Simulation summary

1. H atom transfer from adsorbed C₂H₆ to the Al-terminated θ-CuAl₂(001) surface, leaving C₂H₅*: rev-vdW-DF2 (remark: this method missed its lab check) activation energy from the adsorbed reactant 1.36 eV, transition-state energy referenced to the vapor-phase reactant 1.16 eV
2. reaction MoH2Cp2* → MoH2(cyclo[CCHCHCHCH])(Cp)* + H* on Mo/N-terminated β-Mo2N(001): optB88-vdW//rev-vdW-DF2 (remark: the same calculation in rev-vdW-DF2 missed its lab check; it probably has a faster way to split) activation energy from the adsorbed reactant 0.55 eV, transition-state energy referenced to the vapor-phase reactant -3.27 eV
3. the reaction Al(CH3)F2* → Al(CH3)F* + F* on Ru(0001): r²SCAN+rVV10//rev-vdW-DF2 (remark: the same calculation in rev-vdW-DF2 missed its lab check) activation energy from the adsorbed reactant 1.01 eV, transition-state energy referenced to the vapor-phase reactant -0.82 eV
4. the reaction Pt(CH2)(CH3)(CO)2* → Pt(CH3)(CO)2* + CH2* on Si-terminated PtSi(011) (axes b < a < c): r²SCAN+rVV10//rev-vdW-DF2 (remark: the same calculation in rev-vdW-DF2 missed its lab check) activation energy from the adsorbed reactant 0.69 eV
5. the reaction BHCl* → BH* + Cl* on Mo(110): r²SCAN+rVV10//rev-vdW-DF2 (remark: the same calculation in rev-vdW-DF2 missed its lab check) activation energy from the adsorbed reactant 0.28 eV
6. reaction AlH2(acac)* → AlH(acac)* + H* on Ni(111), acac: acetylacetonate: RPBE//rev-vdW-DF2 (remark: a bond is so stretched that an adsorbate may be little more than its pieces; a pose with a barely broken bond is lower) activation energy from the adsorbed reactant 0.00 eV
7. CH₃CH* dissociation into CH₂CH* and H* on the Si-terminated C49-TiSi₂(021) surface (a < c < b): RPBE//rev-vdW-DF2 activation energy from the adsorbed reactant 0.77 eV
8. dissociation of adsorbed AlHCl₂ into adsorbed AlCl₂ and H on the Al/Sc-terminated Al₃Sc(111) surface: optB88-vdW//rev-vdW-DF2 (remark: the same calculation in rev-vdW-DF2 missed its lab check) activation energy from the adsorbed reactant 0.10 eV, transition-state energy referenced to the vapor-phase reactant -1.63 eV
9. the reaction COH* → CO* + H* on Al-terminated RuAl(100): r²SCAN+rVV10//rev-vdW-DF2 (remark: the same calculation in rev-vdW-DF2 missed its lab check) activation energy from the adsorbed reactant 0.91 eV
10. decomposition step of surface-bound cyclic CH(SiCl)CHCHCHCH to cyclic CH(Si)CHCHCHCH plus adsorbed Cl on Co/Si-terminated CoSi₂(110): optB88-vdW//rev-vdW-DF2 (remark: the same calculation in rev-vdW-DF2 missed its lab check) activation energy from the adsorbed reactant 0.58 eV
11. dissociation of CH₂CHCHCH* into CHCHCHCH* and H* on Si-terminated hexagonal MoSi₂(10-11): optB88-vdW//rev-vdW-DF2 (remark: the same calculation in rev-vdW-DF2 missed its lab check; the barrier may be far too high, as the path may not begin at the reactant's lowest pose) activation energy from the adsorbed reactant 0.96 eV
12. CH₃NH₂_ad → CH₃NH_ad + H_ad on RhSi(011) (MnP-type, Si-terminated, axes b < a < c): r²SCAN+rVV10//rev-vdW-DF2 (remark: the same calculation in rev-vdW-DF2 missed its lab check) activation energy from the adsorbed reactant 0.89 eV, transition-state energy referenced to the vapor-phase reactant -0.73 eV
13. the reaction CH3CH* → CH3* + CH* on Al/Ni-terminated NiAl(110): RPBE//rev-vdW-DF2 activation energy from the adsorbed reactant 1.12 eV
14. the reaction Al(C2H5)2(Cp)* → Al(C2H5)(Cp)* + C2H5* on Al/Co-terminated CoAl(110): RPBE//rev-vdW-DF2 (remark: the program warned about an electronic state) activation energy from the adsorbed reactant 0.02 eV, transition-state energy referenced to the vapor-phase reactant -0.86 eV
15. surface reaction CHCHO_ads → C₂H₂_ads + O_ads on single-crystal Pt(111): RPBE//rev-vdW-DF2 activation energy from the adsorbed reactant 1.91 eV
16. decomposition step of surface-bound cyclic CH₂CH₂CH₂CHCH to cyclic CH₂CH₂CHCHCH plus adsorbed H on Ni/Si-terminated NiSi(111): optB88-vdW//rev-vdW-DF2 (remark: the same calculation in rev-vdW-DF2 missed its lab check) activation energy from the adsorbed reactant 1.20 eV, transition-state energy referenced to the vapor-phase reactant -0.55 eV